DFT results

r2SCAN meta-GGA predicts that BaSrPd3P3 (space group Immm, #71) has a B0 of 93 GPa. r2SCAN meta-GGA gives PbHf7O15 (space group P2_1, #4) a B0 of 166 GPa. r²SCAN+rVV10 predicts that Sr2Mn2OF6 (space group Fd-3m, #227) has a theoretical density of 4.27 g/cc, an energy relative to competing phases of 163 meV/atom and an atomization energy per atom of 5.03 eV atom⁻¹. r2SCAN meta-GGA gives Zr5Ge3O16 (space group C2) a theoretical density of 5.97 g/cc, an energy relative to competing phases of 20 meV/atom and an atomization energy per atom of 6.58 eV atom⁻¹. Slack's formula on r²SCAN+rVV10's elastic constants predicts that MoAs23Te12Se24 (space group P1) has a Slack-model lattice thermal conductivity κL at 300 K of 0.7 W/m·K. r2SCAN meta-GGA predicts that LiTi6Nb12C15S6 (space group P-31m) has a weighted surface energy γ̄ (Wulff shape) of 0.60 J/m^2, an area fraction of the dominant facet family in the Wulff shape of 75 %, a degree of flatness of the equilibrium particle shape of 5.98, a particle elongation (Gibbs–Wulff construction) of 1, a Wulff crystal sphericity of 0.55 and a formation energy of a 5-nanometer particle of -0.820 eV atom⁻¹. r²SCANh gives CuAl31As31At (space group R3m, #160) a net spin moment of 0.00 μB per atom. r2SCAN meta-GGA gives MgRh2Ga (space group P6_3/mmc, #194) a G-modulus of 48 GPa and a modulus of elasticity in tension of 130 GPa. HSE06 hybrid DFT gives LuTi2O5F (space group Pnma, #62) a formation enthalpy of -3.45 eV atom⁻¹. r2SCAN meta-GGA predicts that PaBO4 (space group I41/amd) has a theoretical density of 7.73 g/cc, an energy relative to competing phases of 12 meV/atom and an atomization energy per atom of 7.28 eV atom⁻¹. HSE06 hybrid DFT predicts that Mg2SeS (space group Pnma, #62) has a theoretical bandgap of 3.65 eV. r²SCAN+rVV10 gives CsRbGdLuO4 (space group P2/m) a formation enthalpy of -2.94 eV atom⁻¹. r2SCAN meta-GGA predicts that W7Mo (space group R-3m) has a cell volume per atom of 15.9 A^3/atom. HSE06 hybrid DFT gives PdMo2O8 (space group Pnnm, #58) a formation enthalpy of -1.38 eV atom⁻¹. r²SCAN+rVV10 predicts that Li2V7Si4S16 (space group Pm, #6) (remark: the magnetic order is undecided) has a max. atomic moment of 2.37 Bohr magnetons, a Js of 0.07 T and a lowest energy among non-FM spin configurations, referenced to FM of -37 meV per magnetic atom. r²SCAN+U predicts that NaCa3Mn4HSi8O23 (space group P1) has a max. atomic moment of 4.25 Bohr magnetons, a Js of 0.00 T and a lowest energy among non-FM spin configurations, referenced to FM of -11.3 meV per magnetic atom. r²SCAN+rVV10 predicts that TiNb3S6 (space group Pmma) has a B0 of 99 GPa. HSE06 hybrid DFT gives Rb3Sc3PoSe5 (space group Cm) a theoretical lowest direct bandgap of 2.69 eV and a theoretical fundamental gap including spin–orbit effects of 1.68 eV. r2SCAN meta-GGA predicts that a (111) slab of SrCrO3 (space group P4/mmm, #123) has a surface energy per unit area of 0.98 J/m^2. r2SCAN meta-GGA predicts that the (001) surface of ThFeGe2 (space group P21/m) has a surface energy per unit area of 1.10 J/m^2. r2SCAN meta-GGA predicts that a (021) slab of Ag13Zn2 (space group P-1, #2) (remark: perhaps lowered by a distortion) has a surface energy per unit area of 0.93 J/m^2. r²SCAN+rVV10 predicts that Cs2Pt2In (space group Ibam, #72) has a theoretical density of 7.32 g/cc, an energy relative to competing phases of 255 meV/atom, an atomization energy per atom of 3.35 eV atom⁻¹ and a density of states at the Fermi level of 0.33 per eV per atom. r²SCAN+rVV10 gives Ba2MoO4 (space group I4/mmm) (no spin) a formation enthalpy of -2.74 eV atom⁻¹. r2SCAN meta-GGA gives TlPbRu2O7 (space group Imma, #74) a net spin moment of 0.00 μB per atom. r²SCAN+U predicts that Ba4CaLaFe6O16 (space group Pmmm, #47) has a theoretical density of 5.98 g/cc, an energy relative to competing phases of 10 meV/atom and a density of states at the Fermi level of 0.14 per eV per atom. r²SCAN+rVV10 gives Li2MgSiTe2Se2 (space group Pmn21) a net spin moment of 0.00 μB per atom. r²SCAN+rVV10 predicts that a (100) slab of KNa2BiTe3 (space group P2_13, #198) has an IP of 4.88 eV. r²SCAN+rVV10 gives Mg2SI2 (space group P-3m1) a cell volume per atom of 26.8 A^3/atom. Experimentally, NaVO3 (C2/c) has a formation enthalpy of -274.04 kcal/mol (298 K). r2SCAN meta-GGA predicts that NaVO3 (space group Pbcn, #60) has a formation enthalpy of -2.50 eV atom⁻¹. r2SCAN meta-GGA gives Pd5SnTe2 (space group I4/mmm, #139) a theoretical density of 9.49 g/cc, an atomization energy per atom of 3.84 eV atom⁻¹ and a density of states at the Fermi level of 0.515 per eV per atom. r²SCAN+rVV10 predicts that a (100) slab of K3SbS3 (space group P2_13, #198) has a surface energy per unit area of 0.33 J/m^2. HSE06 hybrid DFT gives LiBeSb (space group P4/nmm, #129) a theoretical lowest direct bandgap of 1.24 eV and a theoretical fundamental gap including spin–orbit effects of 0.87 eV.